Relaxed structures from a DFT study of PtSi (Pnma); MnP-type structure, axes b < a < c, in shear on (010) along [100]

They can include metastable forms, forms that only their symmetry keeps from distorting, and reference structures, such as a clean host or a free molecule. Many lattices were held, and may come from another functional.

The crystal (PtSi), relaxed in r2SCAN with its shear strain held at 1.4% and its other strains free:
{"group": "P2_1/c", "cell": {"a": 3.611, "b": 5.951, "c": 5.613, "beta": 90.8}, "sites": [["Pt", "4e", 0.2492, 0.6939, 0.0069], ["Si", "4e", 0.2486, 0.0826, 0.822]]}

The crystal (PtSi), relaxed in r2SCAN with its shear strain held at 3.5% and its other strains free:
{"group": "P2_1/c", "cell": {"a": 3.618, "b": 5.944, "c": 5.618, "beta": 92.0}, "sites": [["Pt", "4e", 0.2517, 0.1938, 0.4924], ["Si", "4e", 0.2539, 0.5826, 0.6773]]}

The crystal (PtSi), relaxed in r2SCAN with its shear strain held at 7% and its other strains free:
{"group": "P2_1/c", "cell": {"a": 3.636, "b": 5.923, "c": 5.636, "beta": 93.99}, "sites": [["Pt", "4e", 0.2464, 0.6934, 0.01], ["Si", "4e", 0.2418, 0.0827, 0.8247]]}

The crystal (PtSi), relaxed in r2SCAN with its shear strain held at 10.5% and its other strains free:
{"group": "P2_1/c", "cell": {"a": 3.663, "b": 5.89, "c": 5.67, "beta": 95.94}, "sites": [["Pt", "4e", 0.2441, 0.6929, 0.0129], ["Si", "4e", 0.2372, 0.0828, 0.8276]]}

The crystal (PtSi), relaxed in r2SCAN with its shear strain held at 14% and its other strains free:
{"group": "P2_1/c", "cell": {"a": 3.691, "b": 5.849, "c": 5.721, "beta": 97.87}, "sites": [["Pt", "4e", 0.2416, 0.6925, 0.5158], ["Si", "4e", 0.2328, 0.0828, 0.3307]]}

The crystal (PtSi), relaxed in r2SCAN with its shear strain held at 17.5% and its other strains free:
{"group": "P2_1/c", "cell": {"a": 3.72, "b": 5.807, "c": 5.783, "beta": 99.78}, "sites": [["Pt", "4e", 0.2387, 0.6923, 0.0182], ["Si", "4e", 0.2289, 0.0828, 0.8333]]}

The crystal (PtSi), relaxed in r2SCAN with its shear strain held at 21% and its other strains free:
{"group": "P2_1/c", "cell": {"a": 3.753, "b": 5.766, "c": 5.851, "beta": 101.65}, "sites": [["Pt", "4e", 0.2353, 0.1926, 0.02], ["Si", "4e", 0.2258, 0.5831, 0.8354]]}

The crystal (PtSi), relaxed in r2SCAN with its shear strain held at 24.5% and its other strains free:
{"group": "P2_1/c", "cell": {"a": 3.791, "b": 5.724, "c": 5.919, "beta": 103.49}, "sites": [["Pt", "4e", 0.2318, 0.1933, 0.0212], ["Si", "4e", 0.2233, 0.5838, 0.8374]]}

The crystal (PtSi), relaxed in r2SCAN with its shear strain held at 28% and its other strains free:
{"group": "P2_1/c", "cell": {"a": 3.829, "b": 5.683, "c": 5.991, "beta": 105.31}, "sites": [["Pt", "4e", 0.2283, 0.1942, 0.022], ["Si", "4e", 0.2211, 0.5844, 0.8394]]}

The crystal (PtSi), relaxed in r2SCAN with its shear strain held at 31.5% and its other strains free:
{"group": "P2_1/c", "cell": {"a": 3.846, "b": 5.666, "c": 6.116, "beta": 107.2}, "sites": [["Pt", "4e", 0.2196, 0.1973, 0.0228], ["Si", "4e", 0.2208, 0.5835, 0.8397]]}

The crystal (PtSi), relaxed in r2SCAN with its shear strain held at 35% and its other strains free:
{"group": "P2_1/c", "cell": {"a": 3.887, "b": 5.644, "c": 6.198, "beta": 108.97}, "sites": [["Pt", "4e", 0.2125, 0.7001, 0.0236], ["Si", "4e", 0.2212, 0.0838, 0.8404]]}

The crystal (PtSi), relaxed in r2SCAN with its shear strain held at 29.75% and its other strains free:
{"group": "P2_1/c", "cell": {"a": 3.839, "b": 5.673, "c": 6.049, "beta": 106.25}, "sites": [["Pt", "4e", 0.2244, 0.1955, 0.0224], ["Si", "4e", 0.2207, 0.5841, 0.8397]]}

The crystal (PtSi), relaxed in r2SCAN with its shear strain held at 30.63% and its other strains free:
{"group": "P2_1/c", "cell": {"a": 3.843, "b": 5.669, "c": 6.081, "beta": 106.72}, "sites": [["Pt", "4e", 0.2221, 0.1964, 0.0225], ["Si", "4e", 0.2207, 0.5838, 0.8398]]}

The crystal (PtSi), relaxed in r2SCAN with its shear strain held at 38.5% and its other strains free:
{"group": "P2_1/c", "cell": {"a": 3.957, "b": 5.598, "c": 6.236, "beta": 110.57}, "sites": [["Pt", "4e", 0.2103, 0.7012, 0.5243], ["Si", "4e", 0.2204, 0.0865, 0.3426]]}

The crystal (PtSi), relaxed in r2SCAN with its shear strain held at 42% and its other strains free:
{"group": "P2_1/c", "cell": {"a": 4.052, "b": 5.513, "c": 6.238, "beta": 111.98}, "sites": [["Pt", "4e", 0.2862, 0.1999, 0.4758], ["Si", "4e", 0.2826, 0.5928, 0.6524]]}

The crystal (PtSi), relaxed in PBEsol with its shear strain held at 1.4% and its other strains free:
{"group": "P2_1/c", "cell": {"a": 3.61, "b": 5.92, "c": 5.579, "beta": 90.8}, "sites": [["Pt", "4e", 0.2496, 0.6922, 0.5024], ["Si", "4e", 0.2485, 0.0845, 0.3221]]}

The crystal (PtSi), relaxed in PBEsol with its shear strain held at 3.5% and its other strains free:
{"group": "P2_1/c", "cell": {"a": 3.617, "b": 5.913, "c": 5.582, "beta": 92.0}, "sites": [["Pt", "4e", 0.2494, 0.692, 0.0032], ["Si", "4e", 0.2459, 0.0846, 0.8228]]}

The crystal (PtSi), relaxed in PBEsol with its shear strain held at 7% and its other strains free:
{"group": "P2_1/c", "cell": {"a": 3.639, "b": 5.891, "c": 5.594, "beta": 93.98}, "sites": [["Pt", "4e", 0.2486, 0.6916, 0.5056], ["Si", "4e", 0.2412, 0.085, 0.3248]]}

The crystal (PtSi), relaxed in PBEsol with its shear strain held at 10.5% and its other strains free:
{"group": "P2_1/c", "cell": {"a": 3.672, "b": 5.854, "c": 5.618, "beta": 95.92}, "sites": [["Pt", "4e", 0.2475, 0.6909, 0.5087], ["Si", "4e", 0.2361, 0.0855, 0.3277]]}

The crystal (PtSi), relaxed in PBEsol with its shear strain held at 14% and its other strains free:
{"group": "P2_1/c", "cell": {"a": 3.709, "b": 5.809, "c": 5.652, "beta": 97.83}, "sites": [["Pt", "4e", 0.2465, 0.6901, 0.0118], ["Si", "4e", 0.231, 0.0862, 0.8311]]}

The crystal (PtSi), relaxed in PBEsol with its shear strain held at 17.5% and its other strains free:
{"group": "P2_1/c", "cell": {"a": 3.751, "b": 5.758, "c": 5.693, "beta": 99.69}, "sites": [["Pt", "4e", 0.2456, 0.6893, 0.5144], ["Si", "4e", 0.2261, 0.0871, 0.3344]]}

The crystal (PtSi), relaxed in PBEsol with its shear strain held at 21% and its other strains free:
{"group": "P2_1/c", "cell": {"a": 3.796, "b": 5.705, "c": 5.736, "beta": 101.52}, "sites": [["Pt", "4e", 0.2551, 0.6886, 0.9835], ["Si", "4e", 0.2783, 0.0882, 0.1624]]}

The crystal (PtSi), relaxed in PBEsol with its shear strain held at 24.5% and its other strains free:
{"group": "P2_1/c", "cell": {"a": 3.844, "b": 5.651, "c": 5.781, "beta": 103.3}, "sites": [["Pt", "4e", 0.2557, 0.6881, 0.4817], ["Si", "4e", 0.2824, 0.0896, 0.6592]]}

The crystal (PtSi), relaxed in PBEsol with its shear strain held at 28% and its other strains free:
{"group": "P2_1/c", "cell": {"a": 3.897, "b": 5.593, "c": 5.825, "beta": 105.03}, "sites": [["Pt", "4e", 0.2443, 0.1875, 0.0199], ["Si", "4e", 0.2135, 0.5915, 0.8442]]}

The crystal (PtSi), relaxed in PBEsol with its shear strain held at 31.5% and its other strains free:
{"group": "P2_1/c", "cell": {"a": 3.975, "b": 5.508, "c": 5.84, "beta": 106.62}, "sites": [["Pt", "4e", 0.2531, 0.6861, 0.479], ["Si", "4e", 0.2913, 0.096, 0.6511]]}

The crystal (PtSi), relaxed in PBEsol with its shear strain held at 35% and its other strains free:
{"group": "P2_1/c", "cell": {"a": 4.094, "b": 5.354, "c": 5.855, "beta": 107.97}, "sites": [["Pt", "4e", 0.2516, 0.6841, 0.9793], ["Si", "4e", 0.294, 0.1067, 0.144]]}

The crystal (PtSi), relaxed in PBEsol with its shear strain held at 33.25% and its other strains free:
{"group": "P2_1/c", "cell": {"a": 4.026, "b": 5.446, "c": 5.848, "beta": 107.34}, "sites": [["Pt", "4e", 0.2477, 0.1853, 0.0211], ["Si", "4e", 0.2072, 0.6001, 0.8519]]}

The crystal (PtSi), relaxed in PBEsol with its shear strain held at 32.37% and its other strains free:
{"group": "P2_1/c", "cell": {"a": 4.0, "b": 5.479, "c": 5.843, "beta": 106.98}, "sites": [["Pt", "4e", 0.2528, 0.6857, 0.9789], ["Si", "4e", 0.292, 0.0979, 0.1496]]}

The crystal (PtSi), relaxed in PBEsol with its shear strain held at 29.79% and its other strains free:
{"group": "P2_1/c", "cell": {"a": 3.935, "b": 5.552, "c": 5.833, "beta": 105.86}, "sites": [["Pt", "4e", 0.2545, 0.6868, 0.9796], ["Si", "4e", 0.2889, 0.0936, 0.1535]]}

The crystal (PtSi), relaxed in RPBE with its shear strain held at 1.4% and its other strains free:
{"group": "P2_1/c", "cell": {"a": 3.646, "b": 6.02, "c": 5.687, "beta": 90.8}, "sites": [["Pt", "4e", 0.2491, 0.6942, 0.0068], ["Si", "4e", 0.2487, 0.0827, 0.8216]]}

The crystal (PtSi), relaxed in RPBE with its shear strain held at 3.5% and its other strains free:
{"group": "P2_1/c", "cell": {"a": 3.653, "b": 6.013, "c": 5.692, "beta": 92.0}, "sites": [["Pt", "4e", 0.2483, 0.6942, 0.0075], ["Si", "4e", 0.246, 0.0828, 0.8222]]}

The crystal (PtSi), relaxed in RPBE with its shear strain held at 7% and its other strains free:
{"group": "P2_1/c", "cell": {"a": 3.672, "b": 5.991, "c": 5.71, "beta": 93.98}, "sites": [["Pt", "4e", 0.2464, 0.6938, 0.0099], ["Si", "4e", 0.2417, 0.0829, 0.8242]]}

The crystal (PtSi), relaxed in RPBE with its shear strain held at 10.5% and its other strains free:
{"group": "P2_1/c", "cell": {"a": 3.7, "b": 5.956, "c": 5.744, "beta": 95.94}, "sites": [["Pt", "4e", 0.2441, 0.6933, 0.0128], ["Si", "4e", 0.2373, 0.0832, 0.827]]}

The crystal (PtSi), relaxed in RPBE with its shear strain held at 14% and its other strains free:
{"group": "P2_1/c", "cell": {"a": 3.73, "b": 5.914, "c": 5.794, "beta": 97.86}, "sites": [["Pt", "4e", 0.2416, 0.6929, 0.0155], ["Si", "4e", 0.233, 0.0833, 0.8299]]}

The crystal (PtSi), relaxed in RPBE with its shear strain held at 17.5% and its other strains free:
{"group": "P2_1/c", "cell": {"a": 3.761, "b": 5.87, "c": 5.857, "beta": 99.77}, "sites": [["Pt", "4e", 0.2389, 0.6927, 0.0178], ["Si", "4e", 0.2291, 0.0834, 0.8324]]}

The crystal (PtSi), relaxed in RPBE with its shear strain held at 21% and its other strains free:
{"group": "P2_1/c", "cell": {"a": 3.796, "b": 5.826, "c": 5.925, "beta": 101.63}, "sites": [["Pt", "4e", 0.2641, 0.6931, 0.4803], ["Si", "4e", 0.2743, 0.0838, 0.6654]]}

The crystal (PtSi), relaxed in RPBE with its shear strain held at 24.5% and its other strains free:
{"group": "P2_1/c", "cell": {"a": 3.837, "b": 5.78, "c": 5.991, "beta": 103.46}, "sites": [["Pt", "4e", 0.2672, 0.6936, 0.4791], ["Si", "4e", 0.2771, 0.0846, 0.6634]]}

The crystal (PtSi), relaxed in RPBE with its shear strain held at 28% and its other strains free:
{"group": "P2_1/c", "cell": {"a": 3.881, "b": 5.734, "c": 6.06, "beta": 105.25}, "sites": [["Pt", "4e", 0.2702, 0.6944, 0.4782], ["Si", "4e", 0.2796, 0.0856, 0.6613]]}

The crystal (PtSi), relaxed in RPBE with its shear strain held at 31.5% and its other strains free:
{"group": "P2_1/c", "cell": {"a": 3.912, "b": 5.702, "c": 6.162, "beta": 107.07}, "sites": [["Pt", "4e", 0.276, 0.6965, 0.4772], ["Si", "4e", 0.2809, 0.0859, 0.6602]]}

The crystal (PtSi), relaxed in RPBE with its shear strain held at 35% and its other strains free:
{"group": "P2_1/c", "cell": {"a": 3.965, "b": 5.663, "c": 6.23, "beta": 108.77}, "sites": [["Pt", "4e", 0.2198, 0.6982, 0.0233], ["Si", "4e", 0.2181, 0.0873, 0.8414]]}

The crystal (PtSi), relaxed in RPBE with its shear strain held at 29.75% and its other strains free:
{"group": "P2_1/c", "cell": {"a": 3.9, "b": 5.714, "c": 6.102, "beta": 106.14}, "sites": [["Pt", "4e", 0.2722, 0.695, 0.4779], ["Si", "4e", 0.2806, 0.086, 0.6605]]}

The crystal (PtSi), relaxed in RPBE with its shear strain held at 30.63% and its other strains free:
{"group": "P2_1/c", "cell": {"a": 3.907, "b": 5.708, "c": 6.131, "beta": 106.61}, "sites": [["Pt", "4e", 0.2741, 0.6957, 0.4776], ["Si", "4e", 0.2808, 0.0859, 0.6603]]}

The crystal (PtSi), relaxed in RPBE with its shear strain held at 38.5% and its other strains free:
{"group": "P2_1/c", "cell": {"a": 4.039, "b": 5.605, "c": 6.268, "beta": 110.33}, "sites": [["Pt", "4e", 0.2182, 0.699, 0.0239], ["Si", "4e", 0.2169, 0.0908, 0.8443]]}

The crystal (PtSi), relaxed in RPBE with its shear strain held at 40.25% and its other strains free:
{"group": "P2_1/c", "cell": {"a": 4.231, "b": 5.294, "c": 6.139, "beta": 110.29}, "sites": [["Pt", "4e", 0.2407, 0.6875, 0.0168], ["Si", "4e", 0.2046, 0.1163, 0.8616]]}

The crystal (PtSi), relaxed in RPBE with its shear strain held at 39.38% and its other strains free:
{"group": "P2_1/c", "cell": {"a": 4.066, "b": 5.574, "c": 6.267, "beta": 110.67}, "sites": [["Pt", "4e", 0.22, 0.6982, 0.0236], ["Si", "4e", 0.2156, 0.0931, 0.846]]}
